wurtzite aluminum nitride, Hf-for-Al substitution, charge -1, spin 1, about Cs symmetry, nucleus: Al with 4 N at 1.90 to 1.94 Å, 2.9 Å from the atom with the most spin, mean of 2 alike | PBEsol on HSE06 geometries (remark: the ground state is unsure; the isotropic part lacks core polarization) | isotropic ²⁷Al hyperfine coupling a 16.2 MHz | axial ²⁷Al hyperfine coupling b (A∥ = a + 2b) 4.42 MHz
α-alumina, Zn–Hf defect pair (Zn(Al)–Hf(Al)), charge -1, spin 1/2, about C1 symmetry, nucleus: Al with 6 O at 1.78 to 2.01 Å, 3.63 Å from the atom with the most spin | r²SCAN on HSE06 geometries (remark: the isotropic part lacks core polarization) | isotropic ²⁷Al hyperfine coupling a 38.7 MHz | axial ²⁷Al hyperfine coupling b (A∥ = a + 2b) 1.37 MHz